First-principles data

When a neutral indium vacancy (site 1 of 2) in In1 S1 (R3m) (28-atom simulation cell, S-rich chemical potentials) is calculated with PBE+D3(BJ), the ΔEf is 1.64 eV.

When a neutral ruthenium vacancy (next to 8 Ru and 6 Si) in Ru5 Si3 (Pbam) (32-atom simulation cell, Si-rich chemical potentials) is calculated with PET-OMat-S (machine-learned potential), the ΔEf is 1.33 eV.

We ran LDA on a neutral H interstitial in rutile GeO2 (P42/mnm) (24-atom cell, O-rich) and found that its ΔEf is 1.53 eV.

We ran LDA on a neutral tantalum vacancy in C2 Hf1 Ta1 (R-3m) (28-atom simulation cell, with respect to the elemental phases) and found that its ΔEf is 6.82 eV.

When neutral interstitial carbon in Zr2CSn MAX phase (P63/mmc) (32-atom simulation cell, with respect to the elemental phases) is calculated with r²SCAN, the ΔEf is 2.25 eV.

When a neutral Al vacancy (site 1 of 3) in GaAl5As6 (Pmm2) (24-atom cell, from the pure elements) is calculated with PBE+D3(BJ) (remark: doubtful: it includes the strain energy of another functional's geometry), the ΔEf is 3.92 eV.

We ran GGA-PBEsol on a neutral silicon antisite on the tin site in C6 Si5 Sn1 (P3m1) (48-atom simulation cell, with respect to the elemental phases) and found that its ΔEf is -3.30 eV.

When neutral interstitial hydrogen in C2 N2 Nb3 Zr1 (P3m1) (32-atom simulation cell, with respect to the elemental phases) is calculated with PET-MAD-S 1.6 (machine-learned potential), the ΔEf is 0.87 eV.

We ran MACE-MPA-0 (machine-learned potential) on a neutral Ag-on-Mg antisite in MgAg2Al (Fm-3m) (32-atom cell, from the pure elements) and found that its ΔEf is 0.57 eV.

When a neutral nitrogen vacancy (site 3 of 8) in Ge1 N8 Si5 (Pm) (28-atom simulation cell, with respect to the elemental phases) is calculated with GGA-PBE (remark: doubtful), the ΔEf is 5.22 eV.

We ran PBE+D3(BJ) on a neutral selenium vacancy (site 2 of 2) in a sheet of Ga6 S1 Se3 Te2 (36-atom simulation cell, with respect to the elemental phases) (remark: doubtful: it includes the strain energy of another functional's geometry) and found that its ΔEf is 2.80 eV.

We ran GGA-PBEsol on a neutral N vacancy (next to 4 Al and 2 Sc) in ScAlN2 (P4/mmm) (32-atom cell, from the pure elements) (remark: doubtful) and found that its ΔEf is 3.35 eV.

We ran MACE-MPA-0 (machine-learned potential) on a neutral hafnium vacancy in Hf1 O4 Zr1 (C2/m) (36-atom simulation cell, with respect to the elemental phases) and found that its ΔEf is 15.80 eV.

We ran RPBE on neutral interstitial sulfur in Bi1 S2 Tl1 (R-3m) ((0001) biaxial strain ε = +1.5%, 28-atom cell, relative to the pure elements) (remark: doubtful: it includes the strain energy of another functional's geometry) and found that its ΔEf is 1.35 eV.

We ran MACE-MPA-0 (machine-learned potential) on a neutral germanium antisite on the silicon site (site 3 of 3) in Ge2 Si1 Sn1 (P1) (24-atom simulation cell, with respect to the elemental phases) and found that its ΔEf is -0.12 eV.

When a neutral Sb interstitial in PbSb2O6-type SrSb2O6 (P-31m) (27-atom cell, from the pure elements) is calculated with MACE-MPA-0 (machine-learned potential), the ΔEf is 2.79 eV.